Simulation summary

RPBE predicts that the (0001) surface of osmium strained by +0.5% and held at 25 °C under a pressure of 100 Pa (remark: counted from water less hydrogen) has an energy of adsorbed O of -0.06 eV.